First-principles data

1. ZrGeO₄ (#88), strained +2.25% in shear between [100] and [001]: DFT-HSE06 computed E_gap 5.84 eV